Simulation summary

Q: What does PBE+D3(BJ) give for SiS2 (space group P2_1/c, monoclinic)?
A: The shortest distance from Si to another atom is 2.134 Å.

Task: estimate the PET-OMat-S (machine-learned potential) result for ZnP2O6 (space group Cc) (-1% uniaxial strain along [010]).
Answer: energy relative to the unstrained cell 0.291 meV/atom and uniaxial stress, positive in tension -0.645 GPa